Compound & Symmetry & Theory & Computed band gap [eV] \\
\hline
BaAl2Te4 & Ama2 & DFT-HSE06 & 2.4 \\